DFT results

formula, symmetry, case, theory, result
hexagonal Ag1 Mg1 Y1, P6_3/mmc, -, revTPSS, density of states within about 0.4 eV of the Fermi level 0.804 states/eV per atom
tetragonal ordered Zn0.5Cd0.5O, P4/mmm, -, GGA-PBEsol, density of states within about 0.4 eV of the Fermi level 0.042 states/eV per atom
MnNi3Zn4, P4/mmm, -, GGA-PBEsol, density of states within about 0.4 eV of the Fermi level 0.489 states/eV per atom; spin polarisation near the Fermi level -24.07 %; largest spin moment on one atom 2.807 μB
orthorhombic Ir1 Ni1 Y1, Pma2, "superlattice, 2/2 stacking", GGA-PBEsol, density of states within about 0.4 eV of the Fermi level 0.768 states/eV per atom